DFT results

| formula | symmetry | method | density of states at the Fermi level [per eV per atom] |
|---|---|---|---|
| CoRhGe | P4/nmm | r2SCAN meta-GGA | 0.34 |
| cubic Ta3Ru | Pm-3n, no. 223 | r2SCAN meta-GGA | 0.64 |
| hexagonal Ta4NbS8 | P63/mmc, no. 194 | r2SCAN meta-GGA | 0.27 |
| YZr5Zn6 | Immm | r2SCAN meta-GGA | 0.54 |
| orthorhombic MgIr6Ga5 | Cmmm, no. 65 | r2SCAN meta-GGA | 0.12 |
| tetragonal Sr2Pd3GaSn4 | P-4m2, no. 115 | r2SCAN meta-GGA | 0.39 |
| monoclinic AgMgNiCl6 | C2/c, no. 15 | r2SCAN+U | 0.080 |
| tetragonal TiCu2Au3 | P4/mmm, no. 123 | r2SCAN meta-GGA | 0.46 |
| rhombohedral Hf2SnC | R3m, no. 160 | r2SCAN meta-GGA | 0.32 |
| orthorhombic Pa2OsSi2 | Immm, no. 71 | r2SCAN meta-GGA | 1.03 |
| BaCu2CoSe4 | Ama2 | r2SCAN meta-GGA | 0.61 |
| Sc12Ni6Pd | Im-3 | r2SCAN meta-GGA | 0.90 |